DFT results

At the r²SCAN+rVV10 level, a wurtzite-structured Al0.67Sc0.33N(0001) thin film with tungsten-terminated WN(0001) top and bottom electrodes shorted together (8 cation planes thick, ordered alloy with zigzag chains of the rarer cation, NiAs-type WN strained to fit the film, abrupt single-domain model, planes counted from the interface that the polarization points away from) (remark: not checked against measurements) shows a mean cation Bader charge in cation plane 7 of 2.23 e and a mean cation Bader charge in cation plane 8 of 2.09 e.

According to r²SCAN+rVV10, an orthorhombic (Pca2_1) HfO2(001) ferroelectric capacitor with O-terminated IrO2(100) electrodes at zero bias (8 cation planes thick, rutile IrO2 strained to fit the film, abrupt single-domain model, polarization counted from cubic fluorite, planes counted from the interface that the polarization points away from) (remark: not checked against measurements; the electrode is strained by up to 5.1%; the film became distorted at an interface) has a mean cation Bader charge in cation plane 7 of 2.65 e and a mean cation Bader charge in cation plane 8 of 2.62 e.

According to r²SCAN+rVV10, a PbTiO3(001) thin-film capacitor (polar tetragonal P4mm phase) with Ir-terminated IrAl(001) electrodes at zero bias (short circuit) (16 cation planes thick, ending in TiO2 below and PbO above, CsCl-type IrAl strained to fit the film, abrupt single-domain model, polarized toward the top interface, planes counted from the interface that the polarization points away from) (remark: not checked against measurements; the electrode is strained by up to 8.3%) has a mean cation Bader charge in cation plane 7 of 2.28 e, a mean cation Bader charge in cation plane 8 of 1.43 e, a mean cation Bader charge in cation plane 9 of 2.28 e, a mean cation Bader charge in cation plane 10 of 1.43 e, a mean cation Bader charge in cation plane 11 of 2.29 e and a mean cation Bader charge in cation plane 12 of 1.43 e.

According to r²SCAN+rVV10, a wurtzite AlN(0001) thin-film capacitor with its top and bottom Pd(111) electrodes shorted together (thickness 8 cation planes, fcc-Pd strained in plane to the ferroelectric, atomically sharp interfaces, monodomain, plane index increasing along P) (remark: not checked against measurements) has a mean cation Bader charge in cation plane 7 of 2.40 e and a mean cation Bader charge in cation plane 8 of 2.32 e.

At the r²SCAN+rVV10 level, the Pt(001)/P4mm-BaTiO3(001)/Pt(001) junction in short circuit (16 cation planes thick, ending in TiO2 below and BaO above, fcc Pt strained to fit the film, abrupt single-domain model, polarized toward the top interface, reached by spontaneous reversal from the opposite polarity, planes counted from the interface that the polarization points away from) (remark: not checked against measurements) shows a mean cation Bader charge in cation plane 7 of 2.28 e, a mean cation Bader charge in cation plane 8 of 1.56 e, a mean cation Bader charge in cation plane 9 of 2.28 e, a mean cation Bader charge in cation plane 10 of 1.56 e, a mean cation Bader charge in cation plane 11 of 2.28 e and a mean cation Bader charge in cation plane 12 of 1.56 e.

At the r²SCAN+rVV10 level, the Ag(001)/P4mm-PbZr0.5Ti0.5O3(001)/Ag(001) junction in short circuit (17 cation planes thick, ending in (Zr,Ti)O2, ordered alloy, fcc Ag strained to fit the film, abrupt single-domain model, planes counted from the interface that the polarization points away from) (remark: not checked against measurements) shows a mean cation Bader charge in cation plane 7 of 2.46 e, a mean cation Bader charge in cation plane 8 of 1.40 e, a mean cation Bader charge in cation plane 9 of 2.46 e, a mean cation Bader charge in cation plane 10 of 1.40 e, a mean cation Bader charge in cation plane 11 of 2.46 e and a mean cation Bader charge in cation plane 12 of 1.40 e.

At the r²SCAN+rVV10 level, an orthorhombic (Pca2_1) Hf0.5Zr0.5O2(001) ferroelectric capacitor with Ti-terminated TiN(111) electrodes at zero bias (8 cation planes thick, ordered alloy, rock-salt TiN strained to fit the film, abrupt single-domain model, polarization counted from cubic fluorite, polarized from bottom to top, with one O vacancy between cation planes 1 and 2 from the bottom, on a site that is threefold in the bulk, one per 79 Å², neutral cell, planes counted from the interface that the polarization points away from) (remark: not checked against measurements; the film became distorted at an interface) shows a mean cation Bader charge in cation plane 7 of 2.54 e and a mean cation Bader charge in cation plane 8 of 1.96 e.

According to r²SCAN+rVV10, a shorted capacitor of polar (Pca21) HfO2 (001) between N-ended VN(111) electrodes (8 cation planes thick, rock-salt VN strained to fit the film, abrupt single-domain model, polarization counted from cubic fluorite, planes counted from the interface that the polarization points away from) (remark: not checked against measurements; an electrode reconstructed) has a mean cation Bader charge in cation plane 7 of 2.66 e and a mean cation Bader charge in cation plane 8 of 2.58 e.

According to r²SCAN+rVV10, a P4mm PbTiO3(001) ferroelectric capacitor with SrO-terminated SrRuO3(001) top and bottom electrodes in short circuit (17 cation planes thick, ending in TiO2, cubic perovskite SrRuO3 strained to fit the film, abrupt single-domain model, with Zr in place of all the outermost cations at its top interface, polarized away from the top interface, planes counted from the interface that the polarization points away from) (remark: not checked against measurements) has a mean cation Bader charge in cation plane 7 of 2.31 e, a mean cation Bader charge in cation plane 8 of 1.43 e, a mean cation Bader charge in cation plane 9 of 2.31 e, a mean cation Bader charge in cation plane 10 of 1.43 e, a mean cation Bader charge in cation plane 11 of 2.31 e and a mean cation Bader charge in cation plane 12 of 1.43 e.

At the r²SCAN+rVV10 level, a shorted capacitor of wurtzite Al0.67Sc0.33N (0001) on Pt(111) and under Al(111) (8 cation planes thick, ordered alloy with zigzag chains of the rarer cation, fcc Pt and fcc Al strained to fit the film, abrupt single-domain model, polarized toward the top interface, planes counted from the interface that the polarization points away from) (remark: not checked against measurements) shows a mean cation Bader charge in cation plane 7 of 2.23 e and a mean cation Bader charge in cation plane 8 of 2.07 e.

According to r²SCAN+rVV10, the Pd(001)/P4mm-KNbO3(001)/Pd(001) junction in short circuit (16 cation planes thick, ending in NbO2 below and KO above, fcc Pd strained to fit the film, abrupt single-domain model, polarized toward the top interface, reached by spontaneous reversal from the opposite polarity, planes counted from the interface that the polarization points away from) (remark: not checked against measurements) has a mean cation Bader charge in cation plane 7 of 2.84 e, a mean cation Bader charge in cation plane 8 of 0.83 e, a mean cation Bader charge in cation plane 9 of 2.84 e, a mean cation Bader charge in cation plane 10 of 0.83 e, a mean cation Bader charge in cation plane 11 of 2.84 e and a mean cation Bader charge in cation plane 12 of 0.83 e.

According to r²SCAN+rVV10, a capacitor at V = 0 (film: wurtzite AlN (0001), both electrodes: NiAl (001) with Ni termination) (CsCl-structure NiAl strained onto a film of 8 cation planes, atomically abrupt contacts, single-domain state, plane numbering follows the polarization direction) (remark: not checked against measurements; the electrode is strained by up to 6.0%) has a mean cation Bader charge in cation plane 7 of 2.39 e and a mean cation Bader charge in cation plane 8 of 2.25 e.

According to r²SCAN+rVV10, the Ag(001)/P4mm-KNbO3(001)/Ag(001) junction in short circuit (17 cation planes thick, ending in KO, fcc Ag strained to fit the film, abrupt single-domain model, planes counted from the interface that the polarization points away from) (remark: not checked against measurements) has a mean cation Bader charge in cation plane 7 of 0.83 e, a mean cation Bader charge in cation plane 8 of 2.87 e, a mean cation Bader charge in cation plane 9 of 0.83 e, a mean cation Bader charge in cation plane 10 of 2.87 e, a mean cation Bader charge in cation plane 11 of 0.83 e and a mean cation Bader charge in cation plane 12 of 2.87 e.

At the r²SCAN+rVV10 level, a wurtzite AlN(0001) thin-film capacitor with its top and bottom Pt(001) electrodes shorted together (thickness 8 cation planes, fcc-Pt strained in plane to the ferroelectric, atomically sharp interfaces, monodomain, plane index increasing along P) (remark: not checked against measurements) shows a mean cation Bader charge in cation plane 7 of 2.40 e and a mean cation Bader charge in cation plane 8 of 2.34 e.

At the r²SCAN+rVV10 level, (001)-oriented polar orthorhombic Hf0.5Zr0.5O2 (space group Pca2_1) between short-circuited (110)-oriented tungsten electrodes (8 cation planes thick, ordered alloy, bcc W strained to fit the film, abrupt single-domain model, polarization counted from cubic fluorite, with 1/6 O removed for each outermost cation at its top interface, polarized away from the top interface, planes counted from the interface that the polarization points away from) (remark: not checked against measurements) shows a mean cation Bader charge in cation plane 7 of 2.66 e and a mean cation Bader charge in cation plane 8 of 2.28 e.

According to r²SCAN+rVV10, a Pca2_1 Hf0.5Zr0.5O2(111) ferroelectric capacitor with Rh(111) electrodes under short-circuit boundary conditions (cation-ordered monodomain film of 8 cation layers, fcc Rh electrodes strained to the film lattice, sharp interfaces, P relative to cubic fluorite, layer index increasing along P) (remark: not checked against measurements) has a mean cation Bader charge in cation plane 7 of 2.67 e and a mean cation Bader charge in cation plane 8 of 2.54 e.